Calculated properties

ωB97M-V/C-PCM//B3LYP-D4 gives the aqueous cleavage of the Si-N bond of Si(OSi(OH)3)(OH)2-NHSiH3 (a cluster model of nitride with silica on it) by HF with H3O⁺ (3 extra explicit H2O, [preassociated etchant] = 1 M, associative mechanism) (remark: this method missed its lab check) a Gibbs energy change ΔG for forming the prereaction complex from the separated reactants at 25 °C of 12.9 kJ mol⁻¹, a ΔG$_{TS1}$ relative to the sum of the isolated reactants (Si–F bond making, T = 25 °C) of 22.6 kJ mol⁻¹, a Gibbs free energy of the intermediate (adduct) relative to the separated reactants at 25 °C of -24.9 kJ mol⁻¹, a ΔG‡(TS2) with respect to the separated reactants for Si–N bond scission at 25 °C of -4.6 kJ mol⁻¹ and a Gibbs free energy change from the separated reactants to the product complex at 25 °C of -90.3 kJ mol⁻¹.
a collision-limit estimate on r2SCAN-D4//PBE0-D3(BJ) gives the gas-phase reaction Sn(NMe2)2(OiPr)2 → Sn(NMe2)(OiPr)2 + NMe2 (remark: not checked against measurements) an upper-bound log10 k(p→∞) at 200 °C, with k in s⁻¹ of 0.1, an upper-bound log10 k(p→∞) at 300 °C, with k in s⁻¹ of 3.8 and an upper-bound log10 k(p→∞) at 400 °C, with k in s⁻¹ of 6.3.
LAK on r2SCAN geometries gives a Ga atom (bonded to 4 O; to 5 O without the defect; 2.02 Å from the defect) at an O vacancy holding one H (charge +1; as H on metal; the missing O was bonded to 1 In, 1 Ga and 2 Zn; nearest metals Ga at 2.0 Å, Zn at 2.2 Å, Zn at 2.4 Å, In at 3.0 Å and Ga at 3.1 Å) in InGaZnO$_{4}$ (amorphous) (remark: such values missed their lab check; a learned potential made the glass) a NQCC C_Q for Ga-71 of 32.2 MHz.
PBEsol on rescaled r2SCAN geometries gives an extra O atom in amorphous Ti37Al27C36 (in one cell, at the most stable site, with nearby atoms Al 1.75, Al 1.77, Al 1.83 Å away, without zero-point energy) (remark: not checked against measurements; a learned potential made the glass) a solution energy per atom at the most stable site relative to triplet O$_{2}$ gas of -4.72 eV.
r2SCAN ΔSCF on r2SCAN+rVV10 geometries gives a C atom (bonded to H and 2 C, and to Rh of the surface; one of 2 alike) of intact adsorbed pyrrole on clean Rh(111) surface (adsorbed at a surface density of 1.01 × 10¹⁴ per cm²) (remark: not checked against measurements) a core-level C 1s binding-energy shift (relative to C bonded to H and 2 C in gaseous pyrrole, after adding the adsorbate-free surface's work function) of -0.27 eV, an initial-state part of the C 1s shift (relative to C bonded to H and 2 C in gaseous pyrrole, after adding the adsorbate-free surface's work function) of 2.81 eV and a final-state (screening) part of the C 1s shift (relative to C bonded to H and 2 C in gaseous pyrrole, after adding the adsorbate-free surface's work function) of -3.08 eV.
ωB97M-V//r2SCAN+rVV10 predicts that the reaction ZrCl3* + F* + SiCl4(g) → ZrCl4* + SiFCl3(g) at a top Zr atom (originally bonded to 6 F) on (100)-oriented β-ZrF$_{4}$ surface (cell area 1.54 nm²) (remark: not checked against measurements; a state may be metastable) has a ligand uptake energy (negative = exothermic) of 0.30 eV.
LDA predicts that wurtzite-structure GaN containing 12.5 at.% magnesium and 12.5 at.% germanium relative to total cations (single-domain, fully relaxed Ga$_{36}$Mg$_{6}$Ge$_{6}$N$_{48}$ supercell, one special quasi-random structure) (remark: not checked against measurements) has an elastic stiffness C$_{11}$ of 337 GPa, an elastic stiffness C$_{12}$ of 130 GPa, an elastic stiffness C$_{13}$ of 98 GPa, an elastic stiffness C$_{33}$ of 362 GPa and an elastic stiffness C$_{44}$ of 89 GPa.
HISS gives Sn on Ga's site next to a vacancy of N in wurtzite GaN in P63mc (net spin 0 μB at charge +2 and 1 μB at charge +1) (remark: such values missed their lab check) an E(q = +2, R$_{eq}$ of q = +1) − E(q = +2, R$_{eq}$ of q = +2) of 0.75 eV, a HR factor, q = +2, starting at the q = +1 geometry of 24, an effective phonon energy at charge +2, +2/+1 configuration coordinate of 27 meV, an E(q = +1, R$_{eq}$ of q = +2) − E(q = +1, R$_{eq}$ of q = +1) of 0.75 eV, a HR factor, q = +1, starting at the q = +2 geometry of 22 and an effective phonon energy at charge +1, +2/+1 configuration coordinate of 29 meV.
r²SCAN predicts that an H atom (neighbours Ga at 1.59 Å (which has 3 O); nearest O at 2.50 and 2.60 Å) at an O vacancy holding one H (charge 0; as H on metal; the missing O was bonded to 1 In, 1 Ga and 2 Zn; nearest metals In at 1.7 Å, In at 2.2 Å, In at 2.3 Å, Zn at 2.9 Å and Ga at 3.4 Å) in amorphous In-Ga-Zn oxide (In:Ga:Zn = 4:2:3) (remark: a learned potential made the glass; this form is never the stable one in HSE06) has a spin-up minus spin-down s-electron count in the atomic PAW sphere of 0.002 electrons.
r²SCAN predicts that Sn-doped InGaZnO$_{4}$ (R3m, 25% of In sites substituted, 3.1×10²¹ cm⁻³) (gallium and zinc occupying different crystal layers, neutral dopant superlattice, r2SCAN cell parameters of the undoped host, SOC excluded) (remark: the same calculation in HSE06 missed its lab check) has a Burstein–Moss shift of the undoped host at the same electron concentration in the rigid-band approximation of 1.984 eV, a Drude effective mass of the dopant-free host with as many conduction electrons, modelled with rigid bands of 0.659 m_e and an unscreened intraband plasma energy ħω_p of the dopant-free host with the Fermi level rigidly shifted to the same electron density of 2.53 eV.
r2SCAN-D4//ωB97X-D3(BJ) gives the gas-phase protolysis Mo(CH2CHCH2)Cp(CO)2 + HCl → Mo(CH2CHCH2)Cl(CO)2 + CpH (remark: the same calculation in ωB97M-V missed its lab check on activation energies) a ΔH‡ (298 K, singlet path, vs. separated reactants) of 105.9 kJ mol⁻¹.
r²SCAN gives an H that isn't a hydroxyl's at an O vacancy holding one H (charge 0; with one electron trapped on metals) in amorphous In-Ga-Zn oxide (In:Ga:Zn = 1:3:2) (remark: not checked against measurements; a learned potential made the glass; such forms are almost never the stable ones; some sites may ionize in a larger cell) an isotropic ¹H hyperfine coupling (mean over the 6 sites where it's bonded to 1 Ga and 1 Zn) of 78 MHz.
HSE06 on r2SCAN geometries gives an O atom (bonded to 3 In; 3.33 Å from the defect) at interstitial H (charge +1; as a hydroxyl; nearest metals In at 2.6 Å, In at 2.7 Å, Ga at 2.9 Å, In at 3.0 Å and Ga at 3.1 Å) in amorphous In-Ga-Zn oxide (In:Ga:Zn = 3:1:2) (remark: such values missed their lab check; a learned potential made the glass) a C_Q(¹⁷O) of 6.49 MHz.
HSE06 on r2SCAN+rVV10 geometries predicts that the tetragonal polymorph of HfO$_{2}$ (P42/nmc) with 6.25% of its cation sites taken by Lu and 6.25% by Nb (zero pressure, one Hf$_{28}$Lu$_{2}$Nb$_{2}$O$_{64}$ SQS) (remark: the same calculation in r2SCAN+rVV10 missed its lab check) has a relative energy with respect to the ferroelectric Pca2_1 phase of 51.2 meV per formula unit.
r2SCAN with HSE06 band edges predicts that Fe substituting for C ($\mathrm{Fe_{C}}$) in 3C-SiC in F$\bar{4}$3m (dopant-favourable growth limit, (Δμ_Fe, Δμ_C) = (-0.17, -0.22) eV with respect to the elements) (remark: an unsure finite-size correction; not checked against measurements) has an E$_{f}$(q = +3, E$_{F}$ = E$_{VBM}$) of 2.33 eV.
transition-state theory on r2SCAN+rVV10 gives dichlorobis(cyclopentadienyl)hafnium adsorbed on bare Mo(110) (1.12 nm² cell, gas at 10 Pa) a base-10 logarithm of the equilibrium fractional coverage of the intact adsorbate at 250 °C, without reactions of 0.0.
ωB97M-V//r2SCAN+rVV10 gives the ligand transfer O* + SOCl2 → O-SOCl* + Cl*, which hands Cl to a top Ti atom (originally bonded to 5 O) on pristine (101) facet of anatase TiO$_{2}$ (cell area 1.55 nm²) (remark: not checked against measurements) an E$_{a}$ from the adsorbed state of 0.72 eV, an energy of the transition state relative to the isolated reactants of -0.17 eV, a reverse reaction barrier of 1.21 eV and a highest overall barrier between any state and a later state on the energy profile of 0.72 eV.
r2SCAN+rVV10 on rescaled rev-vdW-DF2 geometries gives Rh substituting for one Ni atom at a depth of 0.2 Å in Al/Ni-terminated NiAl(110) (remark: the same calculation in rev-vdW-DF2 missed its lab check on pure metals) an E$_{f}$(Rh_Ni) vs. solid Rh and FM bulk Ni of -0.84 eV and a segregation energy relative to the equivalent site 4.2 Å below the surface (negative if this site is favored) of -0.13 eV.
scalar-relativistic r2SCAN gives an isolated pair of neutral F and Mo atoms (lowest electronic state found, positive if the Mo end is positive) a μ(R = 0.5 Å) of -3.53 D, a μ(R = 0.6 Å) of -2.47 D, a μ(R = 0.7 Å) of -2.10 D, a μ(R = 0.8 Å) of -2.90 D, a μ(R = 0.9 Å) of -3.26 D and a μ(R = 1 Å) of -3.00 D.
ωB97M-V//ωB97X-D3(BJ) gives the gas-phase dissociation Te(SMe)2⁻ → Te(SMe)⁻ + SMe (remark: not checked against measurements) a ΔE of dissociation at 0 K of 1.19 eV.
RPBE//rev-vdW-DF2 predicts that the elementary step *NO → *N + *O on the Co/Si-terminated (110) surface of CoSi$_{2}$ has an energy barrier for the surface reaction from the adsorbed initial state of 0.64 eV.
r2SCAN-D4//ωB97X-D3(BJ) predicts that gaseous NiMe⁺ (triplet, cation of: methylnickel) (remark: the singlet is spin-contaminated, so the true gap is probably about twice this) has a singlet–triplet electronic energy gap (E$_{S}$ − E$_{T}$) of 0.51 eV.
rev-vdW-DF2 gives TaF$_{3}$ adsorbate on Al$_{3}$Ta(110), Al-terminated an adsorption-induced change in zero-point energy of 0.01 eV, a q$_{Bader}$(ads) of -1.71 e, a work function change upon adsorption at one adsorbate per 1.4 nm² of 0.16 eV and an ω$_{max}$ of the adsorbate (harmonic) of 460 1/cm.
optB88-vdW//rev-vdW-DF2 gives the decomposition of chemisorbed or physisorbed Ti(NH)I$_{2}$ to surface-bound TiNI$_{2}$ and H on N/Ti-terminated TiN(100) (remark: this method puts whole depositions too far uphill) a reaction energy for separately adsorbed reactants and products of 0.65 eV.
RPBE on rescaled rev-vdW-DF2 geometries predicts that C-substituted IrSi(011) (Si-terminated, one Si → C, site depth 2.7 Å) (off-site relaxation of C, indices for a cell with b < a < c) (remark: the same calculation in rev-vdW-DF2 missed its lab check on pure metals) has a substitution energy of C for Si (C referenced to gas-phase CH$_{4}$ minus 2 H$_{2}$, Si to solid Si) of 4.68 eV and a segregation energy relative to the equivalent site 4.5 Å below the surface (negative if this site is favored) of -0.67 eV.
r2SCAN-D4/SMD//B3LYP-D4 predicts that the aqueous SiH(SiH$_{3}$)$_{2}$–Br + F⁻ reaction (Si–Br scission, cluster model of Si after halogen etching) (1 M etchant, 3 more waters treated explicitly, associative channel) (remark: this method missed its lab check; rough, as its top isn't a saddle) has a Gibbs energy of activation at 25 °C taken as the largest increase from the reactants or any preceding minimum of 32.0 kJ mol⁻¹ and a lg(k/s⁻¹) per bond from Eyring theory at 25 °C and c(etchant) = 1 mol/L of 7.2.
r2SCAN with HSE06 band edges gives interstitial Au in C in Fd-3m (remark: a lower state may be missing; not converged with the cell's size; the guest may have taken a host atom's site; such peaks were too low in GaN) a vertical emission energy for radiative hole capture by the -1 state of 3.18 eV.
rev-vdW-DF2 gives an ordered monolayer of the amine C6H7N (R-NH2 → RNH2*, R = phenyl) on bare Co(0001) surface (grafting density 4.76 molecules/nm², 2 per simulation cell) (remark: not checked against measurements; uncertain by about 0.2 μB) a coating-induced spin moment change of the ferromagnetic slab of -0.2 μB per molecule.
CCSD(T)//PBE0-D3(BJ) predicts that the gas-phase reaction BMe3(C2H4) → BMe3 + C2H4 (remark: a ligand is only loosely held) has a bond dissociation enthalpy at 298 K of 4.5 kJ mol⁻¹.
r2SCAN + Boltzmann transport with a constant relaxation time gives B2 ScIr in Pm-3m (r2SCAN structure) (remark: this method missed its lab check on Hall coefficients for a constant mean free path) an ordinary R$_{H}$ at 295 K (low-field limit, negative if electron-like) of 7.53 ×10⁻¹⁰ m³/C.
r²SCAN predicts that Sb on Si's site in HfSiO4 in I41/amd has a Bader charge of the Sb atom in charge state +1 of 2.96 e, a Bader charge of the Sb atom in charge state 0 of 2.42 e and a Bader charge of the Sb atom in charge state -1 of 1.98 e.
ωB97M-V//r2SCAN+rVV10 predicts that the reaction O-H* + SiH3(NSi2H6) → O-SiH2(NSi2H6)* + H2 on SiOCH model surface of methylated a-SiO$_{2}$ (2.8 Si-CH$_{3}$/nm², 1.4 OH/nm²) (supercell area of 1.45 nm²) (remark: not checked against measurements; one patch of a glass that a learned potential made; the slab may have a lower form) has an energy of the adsorbed products relative to the separated reactants of -1.53 eV, a ΔE$_{rxn}$ (separated reactants → separated products) of -1.46 eV and a byproduct desorption energy, E$_{des}$ of 0.07 eV.